Calculated properties

When MgSn(BO<sub>3</sub>)<sub>2</sub> [R-3] is calculated with r2SCAN+rVV10, the lattice thermal conductivity along a at 300 K by the Boltzmann equation in r2SCAN is 19.26 W/(m K), the lattice thermal conductivity along b at 300 K by the Boltzmann equation in r2SCAN is 19.26 W/(m K), the lattice thermal conductivity along c at 300 K by the Boltzmann equation in r2SCAN is 13.58 W/(m K), the free path beyond which half of the heat is carried at 300 K by the Boltzmann equation in r2SCAN is 64.8 nm, the mean lattice thermal conductivity with one isotope of each element at 300 K by the Boltzmann equation in r2SCAN is 18.21 W/(m K) and the share of the heat-carrying phonons' scattering that is by four-phonon collisions at 300 K by the Boltzmann equation in r2SCAN is 2.9 %. We ran r2SCAN on samarium orthovanadate (SmVO<sub>4</sub>) [I4<sub>1</sub>/amd] and found that its lattice thermal conductivity along a at 300 K by the Boltzmann equation in r2SCAN is 8.20 W/(m K), its lattice thermal conductivity along b at 300 K by the Boltzmann equation in r2SCAN is 8.20 W/(m K), its lattice thermal conductivity along c at 300 K by the Boltzmann equation in r2SCAN is 10.43 W/(m K), its free path beyond which half of the heat is carried at 300 K by the Boltzmann equation in r2SCAN is 43.4 nm, its mean lattice thermal conductivity with one isotope of each element at 300 K by the Boltzmann equation in r2SCAN is 9.04 W/(m K) and its share of the heat-carrying phonons' scattering that is by four-phonon collisions at 300 K by the Boltzmann equation in r2SCAN is 6.3 %. When AgCuTiTe<sub>3</sub> [C2/m] is calculated with r2SCAN+rVV10, the lattice thermal conductivity along a at 300 K by the Boltzmann equation in r2SCAN is 1.28 W/(m K), the lattice thermal conductivity along b at 300 K by the Boltzmann equation in r2SCAN is 2.16 W/(m K), the lattice thermal conductivity along c at 300 K by the Boltzmann equation in r2SCAN is 1.71 W/(m K), the free path beyond which half of the heat is carried at 300 K by the Boltzmann equation in r2SCAN is 52.2 nm, the mean lattice thermal conductivity with one isotope of each element at 300 K by the Boltzmann equation in r2SCAN is 1.74 W/(m K) and the share of the heat-carrying phonons' scattering that is by four-phonon collisions at 300 K by the Boltzmann equation in r2SCAN is 9.0 %. We ran r2SCAN+D4 on molybdic anhydride-II and found that its lattice thermal conductivity along a at 300 K by the Boltzmann equation in r2SCAN is 9.42 W/(m K), its lattice thermal conductivity along b at 300 K by the Boltzmann equation in r2SCAN is 12.74 W/(m K), its lattice thermal conductivity along c at 300 K by the Boltzmann equation in r2SCAN is 2.59 W/(m K), its share of the heat-carrying phonons' scattering that is by four-phonon collisions at 300 K by the Boltzmann equation in r2SCAN is 10.9 %, its free path beyond which half of the heat is carried at 300 K by the Boltzmann equation in r2SCAN is 15.4 nm and its mean lattice thermal conductivity with one isotope of each element at 300 K by the Boltzmann equation in r2SCAN is 8.22 W/(m K).